Calculated properties

With LAK on r2SCAN geometries, we obtain for an O atom (bonded to 4 Zn; 2.22 Å from the defect) at an O vacancy holding one H (charge +1; as H on metal; the missing O was bonded to 4 Zn; nearest metals Zn at 1.9 Å, Zn at 2.0 Å, Zn at 2.0 Å, Zn at 2.8 Å and Zn at 3.1 Å) in amorphous In-Zn oxide (In:Zn = 1:5) (remark: such values missed their lab check; a learned potential made the glass) a ¹⁷O NMR quadrupolar coupling parameter C_Q of -2.07 MHz.

Calculations on an O atom (bonded to 1 In and 2 Ga; 2.93 Å from the defect) at an O vacancy holding two H (charge 0; as two H on metals; the missing O was bonded to 2 In and 1 Zn; nearest metals In at 2.0 Å, Zn at 2.1 Å, In at 2.1 Å, Zn at 3.6 Å and Zn at 3.6 Å) in amorphous InGaZnO4 of low density (5.53 g/cm³) with HSE06 on r2SCAN geometries (remark: such values missed their lab check; a learned potential made the glass) yield a ¹⁷O NMR quadrupolar coupling parameter C_Q of 5.85 MHz.

With r2SCAN, we obtain for an O atom (bonded to 2 Ga and 1 Zn; 2.88 Å from the defect) at an O vacancy holding one H (charge -1; as H on metal; the missing O was bonded to 2 Ga and 2 Zn; nearest metals Ga at 1.5 Å, Ga at 1.6 Å, Zn at 1.9 Å, Zn at 2.4 Å and Zn at 2.9 Å) in amorphous gallium zinc oxide with an atomic Ga:Zn ratio of 1:1 (remark: such values missed their lab check; a learned potential made the glass; metals trap two of the electrons, and in HSE06 such forms are almost never as stable as charge +1) a ¹⁷O NMR quadrupolar coupling parameter C_Q of 5.56 MHz and a η (EFG) of 0.58.

Calculations on an O atom (bonded to 1 In, 1 Ga and 2 Zn; 3.94 Å from the defect) at an O vacancy holding one H (charge -1; as H on metal; the missing O was bonded to 2 In, 1 Ga and 1 Zn; nearest metals Ga at 1.9 Å, Zn at 1.9 Å, In at 2.1 Å, In at 2.3 Å and In at 3.7 Å) in amorphous mixed oxide of indium, gallium and zinc in the atomic proportions 3:1:2 with HSE06 on r2SCAN geometries (remark: such values missed their lab check; a learned potential made the glass; metals trap two of the electrons, and in HSE06 such forms are almost never as stable as charge +1) yield a ¹⁷O NMR quadrupolar coupling parameter C_Q of -2.98 MHz.